Task: estimate the HSE06@PBE result for a sheet of InGaSe2 in Cm (2 layers).
Answer: calculated Eg (direct) 2.370 eV